threefold vacancy in HfO2 at Δμ(O) = −3 eV; VASP (PBEsol, Makov-Payne); trap depth of the first electron: 1.47 eV; ionic relaxation energy for the first excess electron: 1.08 eV; U (correlation energy): 0.479 eV; binding energy: 0.000 eV